hydroxylated (101) surface of α-cristobalite SiO<sub>2</sub>, 4.9 OH nm⁻², all single silanols, reaction O-ZnCl* + Sb(SiMe3)3 → O-Zn(Sb(SiMe3)2)* + SiMe3Cl (ligand swap with a co-reactant; following O-H* + ZnCl2 → O-ZnCl* + HCl; the grafted Zn is bonded to one O and one OH of the surface), A = 1.63 nm² per surface cell by r²SCAN+rVV10 → Zn-Sb bond length of the newly formed bond in the product 2.50 angstrom